NbPt2 [Immm], (013) surface; r2SCAN meta-GGA; work function Φ 4.8 eV